Computed values

With DFT-PBEsol, we obtain for ZrWO5 (P1, no. 1) (remark: doubtful: it includes the strain energy of another functional's geometry) an energy per atom referenced to the Amm2 atomic arrangement of -29.22 meV atom⁻¹.
Calculations on a sheet of SnPt2S2Te3Se (+2.4% uniaxial strain along the shortest lattice vector) with r2SCAN+rVV10 (remark: doubtful) yield an orientationally averaged effective hole mass (harmonic average) of 0.584 m_e.
Calculations on AlB3N4 (P3m1, no. 156) with GFN1-xTB (tight binding) yield a conduction-band effective mass of 2.09 m_e.
Calculations on double perovskite Cs2AgInBr6 (Fm-3m) (at 1.5 GPa) with DFT-PBEsol yield a mean atomic volume of 31.1 Å³ per atom.